Simulation summary

compound, symmetry, system, method, remark, result
WMo3Se7Te, P3m1, "substitutional In impurity at the W site (In_W), 1/4 substitution", r²SCAN+D3(BJ)-ATM, doubtful, net spin moment of the cell 0.111 μB; largest spin moment on one atom 0.021 μB
Cs5CuO2Te, P4/mmm, "Hg substituting for Cu, 1 in 4", r²SCAN, -, net spin moment of the cell 1 μB; largest spin moment on one atom 0.009 μB
silver chromium thiophosphate, P2/c, "substitutional Hg impurity at the Ag site (Hg_Ag), 1/4 substitution", r²SCAN+rVV10, not the ground state, net spin moment of the cell 11 μB; largest spin moment on one atom 2.743 μB
SnSi2N4, Cc, "substitutional O impurity at the N site (O_N) (site 2 of 4), 1/16 substitution", LAK, -, net spin moment of the cell 1 μB; largest spin moment on one atom 0.365 μB
antifluorite magnesium silicide, -, "substitutional W impurity at the Mg site (W_Mg), 1/32 substitution", r²SCAN, "doubtful: the moment doesn't fit the electron count, so bands are partly filled on this k-mesh", net spin moment of the cell 3.783 μB; largest spin moment on one atom 1.619 μB
MgAg2GeO4, I-4, "substitutional Au impurity at the Mg site (Au_Mg), 1/4 substitution", AM05, "doubtful: the moment doesn't fit the electron count, so bands are partly filled on this k-mesh", net spin moment of the cell 0.868 μB; largest spin moment on one atom 0.177 μB
Rb2OsF2Br4, C2/m, "substitutional O impurity at the F site (O_F), 1/8 substitution", GGA-PBEsol, -, net spin moment of the cell 7 μB; largest spin moment on one atom 1.065 μB
Rb2BaO2, C2/m, "substitutional Cl impurity at the O site (Cl_O), 1/14 substitution", GGA-PBEsol, doubtful, net spin moment of the cell 0.000 μB; largest spin moment on one atom 0.000 μB
ZrSSe, Pmn2_1, "neutral vacant S site (Va_S) (site 2 of 2), cell size N_atoms = 24", LDA, "doubtful: the moment doesn't fit the electron count, so bands are partly filled on this k-mesh", net spin moment of the cell 1.682 μB; largest spin moment on one atom 0.204 μB
sodium hexachloropalladate(IV), -, "neutral Na on the Pd site (Na_Pd) in a sheet, cell size N_atoms = 36", TPSS, -, net spin moment of the cell 3 μB; largest spin moment on one atom 0.301 μB
Cd2HgZnS4, I-4, "neutral vacant Hg site (Va_Hg), cell size N_atoms = 32", r²SCAN, "doubtful: the moment doesn't fit the electron count, so bands are partly filled on this k-mesh", net spin moment of the cell 1.169 μB; largest spin moment on one atom 0.191 μB
barium iron tantalate, Fm-3m, "neutral Fe on the Ta site (Fe_Ta), cell size N_atoms = 40", GGA-PBEsol, "not the ground state; doubtful: the moment doesn't fit the electron count, so bands are partly filled on this k-mesh", net spin moment of the cell 22.33 μB; largest spin moment on one atom 3.918 μB
double perovskite Sr2CoNbO6, Fm-3m, "substitutional Hf impurity at the Nb site (Hf_Nb), 1/4 substitution", GGA-PBEsol, -, net spin moment of the cell 1 μB; largest spin moment on one atom 0.238 μB
ordered GaP0.875As0.125, P1, "neutral vacant Ga site (Va_Ga) (site 2 of 8), cell size N_atoms = 32", GGA-PBEsol, doubtful, net spin moment of the cell 0.164 μB; largest spin moment on one atom 0.034 μB
Li2AlBS4, I-4, "substitutional Si impurity at the B site (Si_B), 1/8 substitution", GGA-PBEsol, "doubtful: the moment doesn't fit the electron count, so bands are partly filled on this k-mesh", net spin moment of the cell 0.750 μB; largest spin moment on one atom 0.144 μB
NiBi2PtO6, R3, "neutral vacant O site (Va_O) (3-fold site), cell size N_atoms = 30", r²SCAN, -, net spin moment of the cell 6 μB; largest spin moment on one atom 1.629 μB
wurtz-stannite Ag2CdSiS4, -, "substitutional Bi impurity at the S site (Bi_S) (site 1 of 3), 1/16 substitution", AM05, "doubtful: the moment doesn't fit the electron count, so bands are partly filled on this k-mesh", net spin moment of the cell 0.873 μB; largest spin moment on one atom 0.252 μB
HfMoO4, Cmmm, "neutral vacant Mo site (Va_Mo), cell size N_atoms = 24", r²SCAN, -, net spin moment of the cell 2 μB; largest spin moment on one atom 1.204 μB
MnSe, R-3m, "As substituting for Se (site 1 of 2), 1 in 12", HSE, not the ground state, net spin moment of the cell 58.33 μB; largest spin moment on one atom 4.543 μB
bismuth tantalate, Pnc2, "substitutional Sn impurity at the Bi site (Sn_Bi), 1/4 substitution", GGA-PBEsol, -, net spin moment of the cell 1 μB; largest spin moment on one atom 0.197 μB
beta-strontium orthosilicate, P2_1/c, "substitutional Na impurity at the Sr site (Na_Sr) (8-fold site), 1/8 substitution", TM, -, net spin moment of the cell 1 μB; largest spin moment on one atom 0.358 μB
orthorhombic calcium titanate, Pnma, "substitutional P impurity at the O site (P_O) (5-fold site), 1/24 substitution", r²SCAN, -, net spin moment of the cell 1 μB; largest spin moment on one atom 0.430 μB
LiScTl2F6, Fm-3m, "neutral Tl vacancy, 40-atom cell", HISS, doubtful, net spin moment of the cell 1 μB
Ba2BiTaO6, C2/m, "substitutional vanadium impurity at the Bi site, 1/4 substitution", BLYP, -, net spin moment of the cell 2 μB; largest spin moment on one atom 1.794 μB
ordered Cd0.25Zn0.75O, Pm, "neutral vacant Zn site (Va_Zn) (site 1 of 6), cell size N_atoms = 32", r²SCAN+D3(BJ), -, net spin moment of the cell 1.987 μB; largest spin moment on one atom 0.448 μB
Ba5Nb4O15, P-3m1, "Sn substituting for Nb (6-fold site), 1 in 4", GGA-PBEsol, "doubtful: the moment doesn't fit the electron count, so bands are partly filled on this k-mesh", net spin moment of the cell 0.504 μB; largest spin moment on one atom 0.086 μB
strontium orthovanadate, R-3m, "substitutional Al impurity at the vanadium site (Al_V), dopant: Al, 25%", r²SCAN+D3(BJ)-ATM, -, net spin moment of the cell 2 μB
Zn2GeSi2O8, C2/m, "Sb substituting for Si, 10% Sb", r²SCAN+D3(BJ)-ATM, -, net spin moment of the cell 1 μB; largest spin moment on one atom 0.216 μB
lanthanum vanadate, P2_1/c, "substitutional Hf impurity at the vanadium site (Hf_V), 1/4 substitution", r²SCAN+rVV10, -, net spin moment of the cell 1 μB; largest spin moment on one atom 0.662 μB
BaLaAlS4, P2_1/m, "substitutional Gd impurity at the La site (Gd_La), 1/4 substitution", PBEsol+SOC, -, "net spin moment of the cell 6.954 μB; largest spin moment on one atom 6.734 μB; largest orbital moment on one atom, in size 0.038 μB"
NaLiSn2Br6, R3, "substitutional Bi impurity at the Sn site (Bi_Sn) (site 1 of 2), 1/6 substitution", PBEsol+D3, -, net spin moment of the cell 1 μB; largest spin moment on one atom 0.541 μB
Ga6P5Sb, P3m1, "neutral vacant Sb site (Va_Sb), cell size N_atoms = 48", r²SCAN+rVV10, "doubtful: the moment doesn't fit the electron count, so bands are partly filled on this k-mesh", net spin moment of the cell 1.222 μB; largest spin moment on one atom 0.128 μB